Simulation summary

cubic Ni2O3 (Ia-3) / AM05 / magnetic moment per atom 0.01 Bohr magnetons per atom
tetragonal Pd12AuPb3 (P4/mmm) / PET-OMat-S (machine-learned potential) (remark: without LO-TO splitting) / maximum zone-center phonon frequency (no LO-TO splitting) 178 cm^-1
Co2Se3 (P21/m), -0.5% uniaxial strain along [001] / DFT-PBEsol / density of electronic states g(E) within roughly 0.2 eV on either side of the Fermi level 0.689 states/eV per atom / energy difference ΔE with respect to the unstrained lattice 0.126 meV/atom / applied uniaxial stress (σ > 0 for tension) -0.445 GPa
tetragonal ZrNi4Zn2Ge (P4/mmm) / DFT-HSE06 / density of electronic states g(E) within roughly 0.2 eV on either side of the Fermi level 0.259 states/eV per atom
rhombohedral BeHg3S2Se2 (R3m) / r2SCAN+rVV10 (remark: doubtful: it includes the strain energy of another functional's geometry) / formation energy -0.31 eV per atom
Ta3Ni4 (I4/mmm) / r2SCAN+rVV10 / cell volume per atom 13.6 Å3/atom
orthorhombic Pt3Cu3Ga2 (Pmmm) / BEEF-vdW / formation energy -0.38 eV per atom
trigonal Sc3VC2P2 (P-3m1) / DFT-HSE06 / calculated VBM–CBM gap 0.00 eV
TiSSe, two-dimensional structure, ΔL/L0 = +4% along the in-plane direction orthogonal to a shortest lattice vector, other dimensions clamped / DFT-PBEsol (remark: doubtful) / energy difference ΔE with respect to the unstrained lattice 10.89 meV/atom
triclinic C18H14O2S2 (P-1) / DFT (LDA) / mh* (harmonic average over directions) 1.732 m_0
LiHg2AlSe4 (I-4) / DFT-HSE06 / bulk modulus B 44 GPa
orthorhombic La2Cd6SiGe (Amm2) / DFT-r2SCAN / formation energy -0.41 eV per atom
triclinic C10H8Cl2CuI2N2 (P-1), uniaxial ε_[100] = +1.5%, ε⊥ = 0 / r2SCAN-L / max. atomic spin moment ms 0.538 μ_B
rhombohedral MgBi2Te4 (R-3m) / PET-MAD-S 1.6+D3(BJ) (machine-learned potential) / cell volume per atom 32.2 Å3/atom
Mg2Pt4B (Cmmm), -3% biaxial strain in the (001) plane / r2SCAN+SOC / density of electronic states g(E) within roughly 0.2 eV on either side of the Fermi level 0.281 states/eV per atom
tetragonal Ba2CoAuN (P4/mmm) / DFT-PBEsol / elastic stiffness coefficient c33 250.4 GPa / elastic stiffness coefficient c44 19.92 GPa / Poisson's ratio (Voigt–Reuss–Hill average) 0.301 / longitudinal sound velocity vl (polycrystalline) 3.727 km s⁻¹ / aggregate shear-wave velocity VS 1.987 km s⁻¹ / Debye temperature (elastic) 234.3 K